- gaseous Nb(O)Et3, name: triethyloxoniobium: G0W0@ωB97X-D3(BJ)//ωB97X-D3(BJ) (remark: not checked against measurements) binding energy of occupied level 13 (counted from the highest, with levels of like energy grouped) 23.9 eV, binding energy of occupied level 14 (counted from the highest, with levels of like energy grouped) 26.3 eV
- gaseous Ni(OH)(hfac), name: (hexafluoroacetylacetonato)(hydroxo)nickel: G0W0@ωB97X-D3(BJ)//ωB97X-D3(BJ) (remark: not checked against measurements) binding energy of occupied level 13 (counted from the highest, with levels of like energy grouped) 13.0 eV, binding energy of occupied level 14 (counted from the highest, with levels of like energy grouped) 13.1 eV, binding energy of occupied level 15 (counted from the highest, with levels of like energy grouped) 13.4 eV, binding energy of occupied level 16 (counted from the highest, with levels of like energy grouped) 14.4 eV, binding energy of occupied level 17 (counted from the highest, with levels of like energy grouped) 14.5 eV, binding energy of occupied level 18 (counted from the highest, with levels of like energy grouped) 14.6 eV
- gaseous PtCl2(tmeda), name: dichloro(tetramethylethylenediamine)platinum: G0W0@ωB97X-D3(BJ)//ωB97X-D3(BJ) (remark: not checked against measurements) binding energy of occupied level 13 (counted from the highest, with levels of like energy grouped) 14.5 eV, binding energy of occupied level 14 (counted from the highest, with levels of like energy grouped) 15.0 eV, binding energy of occupied level 15 (counted from the highest, with levels of like energy grouped) 15.3 eV, binding energy of occupied level 16 (counted from the highest, with levels of like energy grouped) 16.2 eV, binding energy of occupied level 17 (counted from the highest, with levels of like energy grouped) 16.7 eV, binding energy of occupied level 18 (counted from the highest, with levels of like energy grouped) 17.3 eV
- gaseous RhCp(CNMe), name: (cyclopentadienyl)(methyl isocyanide)rhodium: G0W0@ωB97X-D3(BJ)//ωB97X-D3(BJ) (remark: not checked against measurements; a ground state's spin is unsure) binding energy of occupied level 13 (counted from the highest, with levels of like energy grouped) 12.9 eV, binding energy of occupied level 14 (counted from the highest, with levels of like energy grouped) 13.3 eV, binding energy of occupied level 15 (counted from the highest, with levels of like energy grouped) 14.1 eV, binding energy of occupied level 16 (counted from the highest, with levels of like energy grouped) 14.4 eV, binding energy of occupied level 17 (counted from the highest, with levels of like energy grouped) 16.4 eV, binding energy of occupied level 18 (counted from the highest, with levels of like energy grouped) 17.0 eV
- gaseous ZrCl3(hmds), name: (bis(trimethylsilyl)amido)trichlorozirconium: G0W0@ωB97X-D3(BJ)//ωB97X-D3(BJ) (remark: not checked against measurements) binding energy of occupied level 13 (counted from the highest, with levels of like energy grouped) 14.1 eV, binding energy of occupied level 14 (counted from the highest, with levels of like energy grouped) 14.4 eV, binding energy of occupied level 15 (counted from the highest, with levels of like energy grouped) 14.9 eV, binding energy of occupied level 16 (counted from the highest, with levels of like energy grouped) 15.1 eV, binding energy of occupied level 17 (counted from the highest, with levels of like energy grouped) 15.5 eV, binding energy of occupied level 18 (counted from the highest, with levels of like energy grouped) 16.8 eV
- gaseous Ir(EtCp), name: (ethylcyclopentadienyl)iridium: G0W0@ωB97X-D3(BJ)//ωB97X-D3(BJ) (remark: not checked against measurements) binding energy of occupied level 13 (counted from the highest, with levels of like energy grouped) 12.6 eV, binding energy of occupied level 14 (counted from the highest, with levels of like energy grouped) 13.3 eV, binding energy of occupied level 15 (counted from the highest, with levels of like energy grouped) 13.4 eV, binding energy of occupied level 16 (counted from the highest, with levels of like energy grouped) 13.9 eV, binding energy of occupied level 17 (counted from the highest, with levels of like energy grouped) 14.1 eV, binding energy of occupied level 18 (counted from the highest, with levels of like energy grouped) 14.6 eV
- gaseous BH2(OSiMe3), name: (trimethylsiloxy)borane: G0W0@ωB97X-D3(BJ)//ωB97X-D3(BJ) (remark: not checked against measurements) binding energy of occupied level 13 (counted from the highest, with levels of like energy grouped) 22.3 eV, binding energy of occupied level 14 (counted from the highest, with levels of like energy grouped) 23.3 eV, binding energy of occupied level 15 (counted from the highest, with levels of like energy grouped) 31.0 eV
- gaseous Mo(NtBu)Me, name: (tert-butylimido)(methyl)molybdenum: G0W0@ωB97X-D3(BJ)//ωB97X-D3(BJ) (remark: not checked against measurements) binding energy of occupied level 13 (counted from the highest, with levels of like energy grouped) 13.3 eV, binding energy of occupied level 14 (counted from the highest, with levels of like energy grouped) 13.9 eV, binding energy of occupied level 15 (counted from the highest, with levels of like energy grouped) 15.2 eV, binding energy of occupied level 16 (counted from the highest, with levels of like energy grouped) 15.4 eV, binding energy of occupied level 17 (counted from the highest, with levels of like energy grouped) 17.6 eV, binding energy of occupied level 18 (counted from the highest, with levels of like energy grouped) 21.0 eV
- gaseous WF5(NH2), name: amidopentafluorotungsten: G0W0@ωB97X-D3(BJ)//ωB97X-D3(BJ) (remark: not checked against measurements) binding energy of occupied level 13 (counted from the highest, with levels of like energy grouped) 36.5 eV, binding energy of occupied level 14 (counted from the highest, with levels of like energy grouped) 37.4 eV
- gaseous FeBr2(CO), name: dibromo(carbonyl)iron: G0W0@ωB97X-D3(BJ)//ωB97X-D3(BJ) (remark: not checked against measurements) binding energy of occupied level 13 (counted from the highest, with levels of like energy grouped) 14.6 eV, binding energy of occupied level 14 (counted from the highest, with levels of like energy grouped) 16.8 eV, binding energy of occupied level 15 (counted from the highest, with levels of like energy grouped) 17.3 eV, binding energy of occupied level 16 (counted from the highest, with levels of like energy grouped) 18.3 eV, binding energy of occupied level 17 (counted from the highest, with levels of like energy grouped) 21.1 eV, binding energy of occupied level 18 (counted from the highest, with levels of like energy grouped) 23.5 eV
- gaseous Co(MeCp)(CO), name: carbonyl(methylcyclopentadienyl)cobalt: G0W0@ωB97X-D3(BJ)//ωB97X-D3(BJ) (remark: not checked against measurements) binding energy of occupied level 13 (counted from the highest, with levels of like energy grouped) 12.7 eV, binding energy of occupied level 14 (counted from the highest, with levels of like energy grouped) 12.8 eV, binding energy of occupied level 15 (counted from the highest, with levels of like energy grouped) 13.4 eV, binding energy of occupied level 16 (counted from the highest, with levels of like energy grouped) 13.5 eV, binding energy of occupied level 17 (counted from the highest, with levels of like energy grouped) 13.6 eV, binding energy of occupied level 18 (counted from the highest, with levels of like energy grouped) 14.4 eV
- gaseous SiMe(NEt2), name: (diethylamido)(methyl)silicon: G0W0@ωB97X-D3(BJ)//ωB97X-D3(BJ) binding energy of occupied level 13 (counted from the highest, with levels of like energy grouped) 19.5 eV
- gaseous WO2Cl2, name: dichlorodioxotungsten: G0W0@ωB97X-D3(BJ)//ωB97X-D3(BJ) (remark: not checked against measurements) binding energy of occupied level 13 (counted from the highest, with levels of like energy grouped) 29.1 eV
- gaseous Co(SiH3)(CO)3, name: tricarbonyl(silyl)cobalt: G0W0@ωB97X-D3(BJ)//ωB97X-D3(BJ) (remark: not checked against measurements) binding energy of occupied level 13 (counted from the highest, with levels of like energy grouped) 18.9 eV, binding energy of occupied level 14 (counted from the highest, with levels of like energy grouped) 19.5 eV, binding energy of occupied level 15 (counted from the highest, with levels of like energy grouped) 34.8 eV
- gaseous CoF(CO), name: carbonylfluorocobalt: G0W0@ωB97X-D3(BJ)//ωB97X-D3(BJ) (remark: not checked against measurements) binding energy of occupied level 13 (counted from the highest, with levels of like energy grouped) 20.1 eV, binding energy of occupied level 14 (counted from the highest, with levels of like energy grouped) 33.6 eV, binding energy of occupied level 15 (counted from the highest, with levels of like energy grouped) 35.9 eV
- gaseous La(iPr-fmd), name: (N,N'-diisopropylformamidinato)lanthanum: G0W0@ωB97X-D3(BJ)//ωB97X-D3(BJ) (remark: not checked against measurements; a ground state's spin is unsure) binding energy of occupied level 13 (counted from the highest, with levels of like energy grouped) 15.2 eV, binding energy of occupied level 14 (counted from the highest, with levels of like energy grouped) 16.6 eV, binding energy of occupied level 15 (counted from the highest, with levels of like energy grouped) 18.6 eV, binding energy of occupied level 16 (counted from the highest, with levels of like energy grouped) 18.9 eV, binding energy of occupied level 17 (counted from the highest, with levels of like energy grouped) 20.2 eV, binding energy of occupied level 18 (counted from the highest, with levels of like energy grouped) 22.4 eV
- gaseous FeCl2(CO)4, name: tetracarbonyldichloroiron: G0W0@ωB97X-D3(BJ)//ωB97X-D3(BJ) (remark: not checked against measurements) binding energy of occupied level 13 (counted from the highest, with levels of like energy grouped) 20.7 eV, binding energy of occupied level 14 (counted from the highest, with levels of like energy grouped) 23.6 eV, binding energy of occupied level 15 (counted from the highest, with levels of like energy grouped) 36.6 eV
- gaseous RuCpCl(CO)2, name: dicarbonylchloro(cyclopentadienyl)ruthenium: G0W0@ωB97X-D3(BJ)//ωB97X-D3(BJ) (remark: not checked against measurements) binding energy of occupied level 13 (counted from the highest, with levels of like energy grouped) 16.1 eV, binding energy of occupied level 14 (counted from the highest, with levels of like energy grouped) 18.6 eV, binding energy of occupied level 15 (counted from the highest, with levels of like energy grouped) 19.0 eV, binding energy of occupied level 16 (counted from the highest, with levels of like energy grouped) 19.0 eV, binding energy of occupied level 17 (counted from the highest, with levels of like energy grouped) 22.6 eV, binding energy of occupied level 18 (counted from the highest, with levels of like energy grouped) 23.6 eV
- gaseous As(O)H2, name: dihydridooxoarsenic: G0W0@ωB97X-D3(BJ)//ωB97X-D3(BJ) (remark: not checked against measurements) binding energy of occupied level 13 (counted from the highest, with levels of like energy grouped) 30.0 eV
- gaseous RhFCl, name: chlorofluororhodium: G0W0@ωB97X-D3(BJ)//ωB97X-D3(BJ) (remark: not checked against measurements) binding energy of occupied level 13 (counted from the highest, with levels of like energy grouped) 35.0 eV, binding energy of occupied level 14 (counted from the highest, with levels of like energy grouped) 35.8 eV
- gaseous RuI(CO)3, name: tricarbonyliodoruthenium: G0W0@ωB97X-D3(BJ)//ωB97X-D3(BJ) (remark: not checked against measurements) binding energy of occupied level 13 (counted from the highest, with levels of like energy grouped) 17.3 eV, binding energy of occupied level 14 (counted from the highest, with levels of like energy grouped) 19.6 eV, binding energy of occupied level 15 (counted from the highest, with levels of like energy grouped) 19.9 eV, binding energy of occupied level 16 (counted from the highest, with levels of like energy grouped) 20.2 eV, binding energy of occupied level 17 (counted from the highest, with levels of like energy grouped) 35.7 eV
- gaseous LaCp2(SiH3), name: bis(cyclopentadienyl)(silyl)lanthanum: G0W0@ωB97X-D3(BJ)//ωB97X-D3(BJ) (remark: not checked against measurements) binding energy of occupied level 13 (counted from the highest, with levels of like energy grouped) 24.1 eV, binding energy of occupied level 14 (counted from the highest, with levels of like energy grouped) 25.0 eV, binding energy of occupied level 15 (counted from the highest, with levels of like energy grouped) 27.0 eV, binding energy of occupied level 16 (counted from the highest, with levels of like energy grouped) 27.4 eV
- gaseous SiH2(CF3), name: dihydrido(trifluoromethyl)silicon: G0W0@ωB97X-D3(BJ)//ωB97X-D3(BJ) (remark: not checked against measurements) binding energy of occupied level 13 (counted from the highest, with levels of like energy grouped) 38.0 eV, binding energy of occupied level 14 (counted from the highest, with levels of like energy grouped) 40.6 eV
- gaseous Ti(NHtBu)(OMe)3, name: (tert-butylamido)trimethoxotitanium: G0W0@ωB97X-D3(BJ)//ωB97X-D3(BJ) (remark: not checked against measurements) binding energy of occupied level 13 (counted from the highest, with levels of like energy grouped) 14.9 eV, binding energy of occupied level 14 (counted from the highest, with levels of like energy grouped) 14.9 eV, binding energy of occupied level 15 (counted from the highest, with levels of like energy grouped) 15.2 eV, binding energy of occupied level 16 (counted from the highest, with levels of like energy grouped) 15.4 eV, binding energy of occupied level 17 (counted from the highest, with levels of like energy grouped) 15.4 eV, binding energy of occupied level 18 (counted from the highest, with levels of like energy grouped) 15.9 eV